Computed values

According to r2SCAN meta-GGA, the (001) surface of BaIrSb2 in Cmcm has a surface formation energy of 0.65 J/m^2. At the r2SCAN+rVV10 level, the (30-1) surface plane of gadolinium indium gallium selenide GdIn6GaSe20 in P1, No. 1 shows a surface formation energy of 0.24 J/m^2. According to r2SCAN meta-GGA, the (111) surface of Sc4MgRu6As6 in Im-3m has a surface formation energy of 1.33 J/m^2. At the r2SCAN meta-GGA level, the (112) surface plane of Sr4HfIr2TaO12 in P-1, No. 2 shows a surface formation energy of 1.53 J/m^2.